Calculated properties

formula & space group & case & functional & result \\
\hline
(10-12) ScZrRe$_{3}$Al surface & P6$_{3}$mc & - & PBEsol & surface formation energy 2.73 J/m2 \\
Li9Pt2Ir8Te20 & P-3m1 & - & r2SCAN+rVV10 & incompressibility 58 GPa \\
Ac$_{4}$O$_{3}$I$_{4}$ & Pmm2 & - & rev-vdW-DF2 & cell volume per atom 29.9 Å³/atom \\
(001) HfNi$_{3}$ surface & I4/mmm & spin-unpolarized & r2SCAN & surface formation energy 2.37 J/m2 \\